With HSE06, we obtain for RbTaP2O8 (No. 12) (+1% uniaxial strain along [001]) a longest center-to-vertex distance in the Ta coordination polyhedron of 1.965 angstrom.

Calculations on HfSe3 (P21/m) with HSE06+D3 yield a cell volume per atom of 23.7 Å³/atom.